Simulation summary

- N₂H₄(ads) on clean Pt(111), coverage 0.94 per nm², intact: rev-vdW-DF2 shortest N(adsorbate)-Pt(surface) bond length 2.10 Å